First-principles data

HSE06, with r2SCAN's spin-orbit correction and a shift set by hand gives HfTeO5 (C2/c) (wavelength: 248, thickness: 2000, diameter: 80, bias: 5, gap: HSE06, bands: semilocal, shift: -0.54) (remark: with an input set by hand) a computed bandgap of the photodiode absorber of 3.50 eV.
HSE06, without spin-orbit coupling predicts that calcite-type scandium orthoborate has a computed bandgap of the photodiode absorber of 6.30 eV.
HSE06, with r2SCAN's spin-orbit correction predicts that MgZn3Te4 (No. 121) has a computed bandgap of the photodiode absorber of 2.19 eV.
HSE06, with r2SCAN's spin-orbit correction gives Ag5SbS4 (No. 9) (wavelength: 355, thickness: 2000, diameter: 50, bias: 3, gap: HSE06, bands: semilocal) a computed bandgap of the photodiode absorber of 1.47 eV.
HSE06, without spin-orbit coupling gives dilithium metasilicate (No. 36) a computed bandgap of the photodiode absorber of 7.17 eV.
HSE06, with r2SCAN's spin-orbit correction predicts that BaSbO2Cl (Cmcm) has a computed bandgap of the photodiode absorber of 3.99 eV.
HSE06, with r2SCAN's spin-orbit correction predicts that Sr3Sb2Te2S4 (No. 166) has a computed bandgap of the photodiode absorber of 1.05 eV.
HSE06, with r2SCAN's spin-orbit correction predicts that Mg3MoO6 (No. 146) has a computed bandgap of the photodiode absorber of 3.83 eV.
HSE06, with r2SCAN's spin-orbit correction predicts that YInSe3 (No. 62) (wavelength: 980, thickness: 1500, diameter: 20, bias: 2, gap: HSE06, bands: hse06) has a computed bandgap of the photodiode absorber of 1.18 eV.
HSE06, with r2SCAN's spin-orbit correction predicts that BaAg4Te3 (No. 123) has a computed bandgap of the photodiode absorber of 0.66 eV.
HSE06, with r2SCAN's spin-orbit correction predicts that K3Cu3Nb2Se8 (No. 15) has a computed bandgap of the photodiode absorber of 2.41 eV.
HSE06, with r2SCAN's spin-orbit correction predicts that Sr2Ag5ScS6 (No. 12) has a computed bandgap of the photodiode absorber of 2.06 eV.
HSE06, with r2SCAN's spin-orbit correction gives Ba2S3 (I41md) a computed bandgap of the photodiode absorber of 2.57 eV.
HSE06, with r2SCAN's spin-orbit correction predicts that ZrSnTe4 (No. 36) has a computed bandgap of the photodiode absorber of 0.52 eV.
HSE06, with r2SCAN's spin-orbit correction gives lanthanum gallium garnet (No. 230) a computed bandgap of the photodiode absorber of 4.77 eV.
HSE06, with r2SCAN's spin-orbit correction gives Ba2Cu2ZrS5 (No. 12) a computed bandgap of the photodiode absorber of 0.96 eV.
HSE06, with r2SCAN's spin-orbit correction predicts that rock-salt baria (No. 225) has a computed bandgap of the photodiode absorber of 3.29 eV.
HSE06, with r2SCAN's spin-orbit correction predicts that KBiO2 (No. 15) has a computed bandgap of the photodiode absorber of 2.67 eV.
HSE06, with r2SCAN's spin-orbit correction gives Ca2HfO4 (Pbca) (wavelength: 193, thickness: 2000, diameter: 50, bias: 3, gap: HSE06, bands: semilocal, electron mobility: 50) (remark: with an input set by hand) a computed bandgap of the photodiode absorber of 6.06 eV.
HSE06, with r2SCAN's spin-orbit correction predicts that ilmenite-type ZnSnO3 (R-3) has a computed bandgap of the photodiode absorber of 3.36 eV.
HSE06, with r2SCAN's spin-orbit correction predicts that wurtzite-stannite Cu2HgSiS4 has a computed bandgap of the photodiode absorber of 1.68 eV.
HSE06, with r2SCAN's spin-orbit correction and a shift set by hand gives SnIrSe (No. 14) (wavelength: 850, thickness: 800, diameter: 10, bias: 2.8, gap: HSE06, bands: hse06, shift: 0.19) (remark: with an input set by hand) a computed bandgap of the photodiode absorber of 1.10 eV.
HSE06, without spin-orbit coupling gives tetragonal chalcocite (dicopper sulfide) a computed bandgap of the photodiode absorber of 1.47 eV.
HSE06, with r2SCAN's spin-orbit correction gives zinc telluride a computed bandgap of the photodiode absorber of 2.05 eV.
G₀W₀@r2SCAN, with r2SCAN's spin-orbit correction gives pyrochlore yttrium digermanate (wavelength: 193, thickness: 2000, diameter: 50, bias: 3, gap: G0W0, bands: semilocal) a computed bandgap of the photodiode absorber of 5.84 eV.
HSE06, with r2SCAN's spin-orbit correction predicts that defect chalcopyrite cadmium indium telluride has a computed bandgap of the photodiode absorber of 1.40 eV.
HSE06, with r2SCAN's spin-orbit correction predicts that BaY2Si3O10 (No. 11) has a computed bandgap of the photodiode absorber of 6.67 eV.
HSE06, with r2SCAN's spin-orbit correction gives InAl2P3 (Cc) a computed bandgap of the photodiode absorber of 2.29 eV.
HSE06, with r2SCAN's spin-orbit correction predicts that PbS3 (P21/m) has a computed bandgap of the photodiode absorber of 1.18 eV.
HSE06, with r2SCAN's spin-orbit correction predicts that Ba2SrMoO6 (No. 14) (wavelength: 248, thickness: 2000, diameter: 50, bias: 3, gap: HSE06, bands: hse06) has a computed bandgap of the photodiode absorber of 3.61 eV.
HSE06, with r2SCAN's spin-orbit correction predicts that Ba2ZnGe2OS6 (P-421m) has a computed bandgap of the photodiode absorber of 3.35 eV.
HSE06, without spin-orbit coupling gives MgZn4O5 (No. 156) a computed bandgap of the photodiode absorber of 2.73 eV.